formula & space group & system & functional & lattice parameter a [Å] & length of lattice vector b [Å] & lattice parameter c [Å] & calculated density [g/cm³] & ⟨d$_{NN}$⟩ [Å] & shortest N–neighbor distance in the first coordination shell [Å] \\
\hline
orthorhombic TiLaNO$_2$ & I2$_1$2$_1$2$_1$, #24 & (001) biaxial strain, ε = +2% & r2SCAN & 5.728 & 5.744 & 7.684 & 6.116 & 2.104 & 1.959 \\